Computed values

r²SCAN+U shifted to the HSE06 gap run on F6LiPbTi (Cc, No. 9) finished: real part of the refractive index at 589 nm with the electric field 9° off the a axis = 1.61, refractive index along the b axis at 589 nm = 1.61, RI at 589 nm (close to the ab-plane normal) = 1.62
r²SCAN+U run on CoLi3O3 (P-1, No. 2) finished: main component Vzz of the EFG tensor at Co = -6.94 ×10²¹ V/m², cobalt electric field gradient (EFG) asymmetry parameter = 0.89, abs(CQ) for Co = 70.5 MHz, maximum cobalt nuclear quadrupole resonance (NQR) frequency = 13.8 MHz
r²SCAN run on MgO6Ru2 (P-31m, No. 162) finished: abs(CQ) for Ru = 13.7 MHz, maximum ruthenium nuclear quadrupole resonance (NQR) frequency = 4.11 MHz, main component Vzz of the EFG tensor at O = -5.11 ×10²¹ V/m², oxygen electric field gradient (EFG) asymmetry parameter = 0.41, abs(CQ) for O = 3.17 MHz, maximum oxygen nuclear quadrupole resonance (NQR) frequency = 0.921 MHz
r²SCAN run on BiHfPZr (P-3m1, No. 164) finished: main component Vzz of the EFG tensor at Hf = -4.63 ×10²¹ V/m², hafnium electric field gradient (EFG) asymmetry parameter = 0.00, abs(CQ) for Hf = 377 MHz, maximum hafnium nuclear quadrupole resonance (NQR) frequency = 80.8 MHz, main component Vzz of the EFG tensor at Zr = -1.05 ×10²¹ V/m², zirconium electric field gradient (EFG) asymmetry parameter = 0.00
r²SCAN run on Sc2RhIn8 (P4/mmm) finished: density of states at the Fermi energy = 0.35 per eV per atom
r²SCAN run on P2TiW (P-3m1, No. 164) finished: calculated band gap with SOC = 0.00 eV
r²SCAN+U run on K2NiZr2F12·6H2O (P2_1/c, No. 14) finished: bulk modulus K = 29 GPa
r²SCAN+rVV10 run on Cl6PaTl (R-3, No. 148) finished: abs(CQ) for Cl = 8.21 MHz, maximum chlorine nuclear quadrupole resonance (NQR) frequency = 4.23 MHz
r²SCAN run on La2Pd5Zn5 (Pmmm) finished: n(La 5d) per atom summed over filled states = 2.3, normalized first moment of the occupied La 5d projected density of states about EF = -2.57 eV, n(La 4f) per atom summed over filled states = 0.2, normalized first moment of the occupied La 4f projected density of states about EF = -2.43 eV, n(Pd 4d) per atom summed over filled states = 9.4, normalized first moment of the occupied Pd 4d projected density of states about EF = -3.20 eV
r²SCAN+rVV10 run on AgCl5HgTl (C2/c, No. 15) finished: mean Tl Bader volume = 31.9 Å³, mean Ag Bader volume = 17.0 Å³, mean Hg Bader volume = 24.8 Å³, mean Cl Bader volume = 29.8 Å³
r²SCAN run on Ce2N6VW (P2_1/c, No. 14) finished: density of states at the Fermi energy = 0.34 per eV per atom
r²SCAN run on LaMnRhSi2 (I-4m2, No. 119) finished: logarithmic derivative of the magnetic moment with respect to volume = 0.77, bulk modulus (K) = 118 GPa
r²SCAN+rVV10 run on TbTe3 (Cmcm, No. 63) finished: plasma energy ħω_p = 6.01 eV, square root of the mean-square Fermi velocity = 14.7 ×10⁵ m/s, resistivity–mean free path product (ρλ) = 20.6 ×10⁻¹⁶ Ω m², lowest free-carrier plasma energy = 0.60 eV, largest principal plasma frequency = 7.46 eV, resistivity × MFP along the best axis = 13.4 ×10⁻¹⁶ Ω m²
r²SCAN run on CuGaNiZr (F-43m, No. 216) finished: volume-normalised absorption cross-section of a small spherical particle in water over 400–700 nm = 12 μm²/μm³, volume-normalised absorption cross-section of a small spherical particle in water over 700–1350 nm = 5.4 μm²/μm³
r²SCAN run on Nb6PtSn (Pm-3) finished: main component Vzz of the EFG tensor at Nb = -6.34 ×10²¹ V/m², niobium electric field gradient (EFG) asymmetry parameter = 0.90, abs(CQ) for Nb = 49.1 MHz, maximum niobium nuclear quadrupole resonance (NQR) frequency = 7.62 MHz, main component Vzz of the EFG tensor at Pt = 0.00 ×10²¹ V/m², main component Vzz of the EFG tensor at Sn = 0.00 ×10²¹ V/m²
r²SCAN run on La2RhIr3Si4 (P-4m2) finished: mean atoms-in-molecules (AIM) charge on La = 1.57 e, mean atoms-in-molecules (AIM) charge on Rh = -0.87 e, mean atoms-in-molecules (AIM) charge on Ir = -1.51 e, mean atoms-in-molecules (AIM) charge on Si = 0.56 e